[HISS] Mg_Ga defect near the interface between amorphous HfO2 and the amorphous InGa3Zn2O8 beneath it, 2.9 Å into the amorphous InGa3Zn2O8 from interface 1 (remark: one site in one model; involves a charge at which the stack's own anions bond to each other; the same calculation in HSE06 missed its lab check): defect level (+1/0) above EV of a-InGa3Zn2O8 = 2.10 eV
[LAK ΔSCF on r2SCAN geometries] amorphous In-Ga oxide (In:Ga = 3:1), nearest metal to an H on metal at an O vacancy holding one H (charge +1) (remark: not checked against measurements; a learned potential made the glass; without the cell's charged background, about 0.2 eV higher per unit of positive charge; some sites include a lasting rearrangement of the glass): In 3d binding energy minus its mean value in the defect-free film (averaged over 14 In sites) = 0.15 eV, lowest In 3d binding energy shift among 14 In sites with respect to the In average in the defect-free film = -0.16 eV, In 3d core-level binding energy shift relative to the In average in the defect-free film (maximum over 14 sites where the atom is In) = 0.42 eV, site-averaged indium 3d core-electron binding energy shift (ΔCEBE) for the 3 sites bonded to 4 oxygen and 1 hydrogen atoms, relative to the indium mean in the defect-free film = 0.24 eV, site-averaged indium 3d core-electron binding energy shift (ΔCEBE) for the 10 sites bonded to 5 oxygen and 1 hydrogen atoms, relative to the indium mean in the defect-free film = 0.10 eV